- SiH₂OH/Mo(110): rev-vdW-DF2 (remark: some starts fell apart, so it may be short-lived) nearest-neighbour Si_ads–Mo_surf distance 2.51 Å, nearest-neighbour H_ads–Mo_surf distance 1.82 Å, O–H bond distance in the adsorbate 0.97 Å, O–Si bond distance in the adsorbate 1.65 Å, maximum Si-H bond length within the adsorbate 1.77 Å
- SiCl₂OH on the Mo/Si-terminated (110) surface of tetragonal MoSi₂: rev-vdW-DF2 (remark: some starts fell apart, so it may be short-lived) nearest-neighbour Si_ads–Mo_surf distance 2.50 Å, d_min(Si_ads-Si_surf) 2.74 Å, nearest-neighbour Cl_ads–Mo_surf distance 2.64 Å, O–H bond distance in the adsorbate 0.97 Å, O–Si bond distance in the adsorbate 1.64 Å, maximum Si-Cl bond length within the adsorbate 2.39 Å
- adsorbed SiHF on Si-terminated Mo₃Si(110): rev-vdW-DF2 (remark: some starts fell apart, so it may be short-lived) nearest-neighbour Si_ads–Mo_surf distance 2.42 Å, d_min(Si_ads-Si_surf) 2.44 Å, nearest-neighbour H_ads–Mo_surf distance 1.82 Å, F–Si bond distance in the adsorbate 1.61 Å, Si–H bond distance in the adsorbate 1.71 Å